{"compound": "beta-silicon nitride", "space_group": "P6₃/m, #176", "system": "As substitutional on Si (As_Si), μ_tot(q = 0) = 1 μB, μ_tot(q = -1) = 0 μB, q = -1 in a metastable atomic configuration", "method": "HSE06 + one-dimensional multiphonon theory", "remark": "one charge is never the lowest (negative U); one vibration describes it poorly; from an extrapolated curve; other routes probably dominate; depends on where the coupling is taken; such values missed their lab check badly, and real capture can be far faster", "σp(T = 300 K) for direct multiphonon capture of a hole at a defect of charge -1 [cm²]": 3.7e-21, "σp(T = 150 K) for direct multiphonon capture of a hole at a defect of charge -1 [cm²]": 1.7e-21, "σp(T = 450 K) for direct multiphonon capture of a hole at a defect of charge -1 [cm²]": 1.2e-20, "hole capture coefficient Cp at 300 K by direct multiphonon capture, initial charge state -1 [cm³/s]": 4.3e-14, "thermal activation energy of σp near 300 K, hole capture by the defect in charge state -1 [eV]": 0.06}
{"compound": "gallium(III) nitride", "system": "Cd-vacancy pair (Cd_Ga–V_N), net spin moment: 1 μB for charge +1, 0 μB for charge 0", "method": "DD-r2SCAN + one-dimensional multiphonon theory with HSE06 coupling", "remark": "one charge is never the lowest (negative U); from an extrapolated curve; such values missed their lab check badly, and real capture can be far faster", "σp(T = 300 K) for direct multiphonon capture of a hole at a defect of charge 0 [cm²]": 5.9e-16}
{"compound": "monoclinic hafnia", "system": "interstitial C atom (Cᵢ), μ_tot(q = +3) = 1 μB, μ_tot(q = +2) = 0 μB, q = +3 in a metastable atomic configuration", "method": "HISS + one-dimensional multiphonon theory with HSE06 coupling", "remark": "one charge is never the lowest (negative U); the host also self-traps holes; the repulsion is overstated; such values missed their lab check badly, and real capture can be far faster", "σp(T = 300 K) for direct multiphonon capture of a hole at a defect of charge +2 [cm²]": 8.3e-20}
{"compound": "diamond cubic Si", "space_group": "Fd-3m", "system": "interstitial Mn, net spin 5 μB at charge +2 and 4 μB at charge +1", "method": "HSE06 + one-dimensional multiphonon theory", "remark": "the carrier changes its orbital on the way; other routes probably dominate; such values missed their lab check badly, and real capture can be far faster", "σp(T = 300 K) for direct multiphonon capture of a hole at a defect of charge +1 [cm²]": 7.4e-19, "σp(T = 150 K) for direct multiphonon capture of a hole at a defect of charge +1 [cm²]": 4.6e-20, "σp(T = 450 K) for direct multiphonon capture of a hole at a defect of charge +1 [cm²]": 4.2e-18, "hole capture coefficient Cp at 300 K by direct multiphonon capture, initial charge state +1 [cm³/s]": 1.1e-11, "thermal activation energy of σp near 300 K, hole capture by the defect in charge state +1 [eV]": 0.11}
{"compound": "IGZO", "space_group": "P2/m, #10", "system": "Re substitutional on Ga (Re_Ga), cation-ordered cell, M = 1 μB at charge +3, M = 2 μB at charge +2", "method": "r2SCAN + one-dimensional multiphonon theory with HSE06 coupling", "remark": "other routes probably dominate; the repulsion is overstated; such values missed their lab check badly, and real capture can be far faster", "σp(T = 300 K) for direct multiphonon capture of a hole at a defect of charge +2 [cm²]": 2.7e-23}
{"compound": "4H-silicon carbide", "system": "Re substitutional on Si (Re_Si), at the h site of Si, total magnetic moment 1 μ_B for q = 0 and 0 μ_B for q = -1", "method": "DD-r2SCAN + one-dimensional multiphonon theory with HSE06 coupling", "remark": "such values missed their lab check badly, and real capture can be far faster", "electron-capture cross section of the 0 charge state at 300 K, direct multiphonon process [cm²]": 8e-18}
{"compound": "alpha-aluminum oxide", "space_group": "R3̄c, #167", "system": "O interstitial (Oᵢ), net spin moment: 1 μB for charge +1, 0 μB for charge 0", "method": "HSE06 + one-dimensional multiphonon theory", "remark": "the carrier changes its orbital on the way; from an extrapolated curve; near or past the s-wave limit, so it only shows fast capture; depends on where the coupling is taken; such values missed their lab check badly, and real capture can be far faster", "σp(T = 300 K) for direct multiphonon capture of a hole at a defect of charge 0 [cm²]": 4.4e-14, "σp(T = 150 K) for direct multiphonon capture of a hole at a defect of charge 0 [cm²]": 6.2e-14, "σp(T = 450 K) for direct multiphonon capture of a hole at a defect of charge 0 [cm²]": 3.6e-14, "hole capture coefficient Cp at 300 K by direct multiphonon capture, initial charge state 0 [cm³/s]": 3.5e-07, "thermal activation energy of σp near 300 K, hole capture by the defect in charge state 0 [eV]": -0.01}
{"compound": "monoclinic ZrO2", "space_group": "P21/c", "system": "Ge on Zr's site, net spin 0 μB at charge 0 and 1 μB at charge -1", "method": "r2SCAN + one-dimensional multiphonon theory with HSE06 coupling", "remark": "one charge is never the lowest (negative U); the host also self-traps holes; other routes probably dominate; such values missed their lab check badly, and real capture can be far faster", "σp(T = 300 K) for direct multiphonon capture of a hole at a defect of charge -1 [cm²]": 1.7e-21}